1. InAl₃P₃As [P3m1, trigonal]: HISS calculated band gap 2.43 eV
2. 8H-ZnS [P6₃mc, hexagonal], (101̄0) biaxial strain, ε = -2.4%: HSE06 hybrid DFT calculated band gap 3.36 eV [lab value: unstrained ZnS (8H, P63mc): band gap 3.83 eV]
3. Ti₂Ir₂BiSb [P4̄m2, tetragonal]: SCAN+rVV10 calculated band gap 1.10 eV
4. BaAgZnAl₂ [Imm2, orthorhombic]: HSE06 hybrid DFT calculated band gap 0.00 eV